CH$_{3}$ adsorbate on a bare α-Al$_{2}$O$_{3}$(0001) slab, adsorbed as the whole molecule, 0.73 per square nanometre; r²SCAN+rVV10; deformation energy of the surface: 0.12 eV; molecular deformation energy on adsorption: 0.02 eV; E$_{int}$ between the deformed adsorbate and surface: -0.81 eV; nonlocal dispersion component of E$_{ads}$: -0.11 eV; zero-point energy change upon adsorption (ΔZPE): 0.08 eV; maximum harmonic frequency of the adsorbate: 3252 cm⁻¹
acetic acid adsorbed on α-quartz SiO2(0001) with 9.7 geminal silanols per nm², adsorbed as the whole molecule, 0.70 per square nanometre; r²SCAN+rVV10; deformation energy of the surface: 0.64 eV; molecular deformation energy on adsorption: 0.11 eV; E$_{int}$ between the deformed adsorbate and surface: -1.48 eV; nonlocal dispersion component of E$_{ads}$: -0.19 eV
CH$_{2}$ on a clean silicon (100) surface, p(2×2) reconstruction with asymmetric (buckled) dimers, adsorbed as the whole molecule, 0.85 per square nanometre; r²SCAN+rVV10; deformation energy of the surface: 0.33 eV; molecular deformation energy on adsorption: 0.21 eV; E$_{int}$ between the deformed adsorbate and surface: -5.36 eV; nonlocal dispersion component of E$_{ads}$: -0.10 eV; zero-point energy change upon adsorption (ΔZPE): 0.22 eV; maximum harmonic frequency of the adsorbate: 3144 cm⁻¹
Si$_{2}$H$_{6}$ on fluorinated monoclinic HfO$_{2}$($\bar{1}$11) with 18.3 F/nm², adsorbed as the whole molecule, 0.76 per square nanometre; r²SCAN+rVV10 (remark: the surface is metastable, as it has a lower form); deformation energy of the surface: 0.15 eV; molecular deformation energy on adsorption: 0.05 eV; E$_{int}$ between the deformed adsorbate and surface: -0.63 eV; nonlocal dispersion component of E$_{ads}$: -0.30 eV